Formula	Case	Method	Remark	Result
C on O's site near the interface of amorphous SiO2 on amorphous InGaZnO4 (model 2)	4.0 Å into the amorphous InGaZnO4 from interface 1	HISS	one site in one model; a metastable level in HSE06; the glass itself may hold the carrier; includes a wider rearrangement of the stack; the same calculation in HSE06 missed its lab check	thermodynamic charge-state transition energy (+2/+1) measured from the valence band top of amorphous InGaZnO$_4$ 2.94 eV; thermodynamic charge-state transition energy (+1/0) measured from the valence band top of amorphous InGaZnO$_4$ 2.96 eV; thermodynamic charge-state transition energy (0/-1) measured from the valence band top of amorphous InGaZnO$_4$ 3.02 eV
vacant O site with 2 N occupying 2 adjacent O sites, near the amorphous Al$_2$O$_3$/amorphous InGaZnO$_4$ interface	in the amorphous InGaZnO$_4$, 1.5 Å away from interface 1	HSE06 hybrid DFT	one site in one model; a metastable level; this method missed its lab check	thermodynamic charge-state transition energy (+1/0) measured from the valence band top of amorphous InGaZnO$_4$ 1.50 eV
V_O near the a-HfO$_2$/a-InGaZnO$_4$ interface	1.8 Å deep in the a-HfO$_2$ layer measured from interface 1, bonded to 3 Hf	HISS	one site in one model; one charge is only metastable; a charge may be bound only by the small cell; a lower structure may be missing; the same calculation in HSE06 missed its lab check	thermodynamic charge-state transition energy (+2/0) measured from the valence band top of amorphous InGaZnO$_4$ 4.67 eV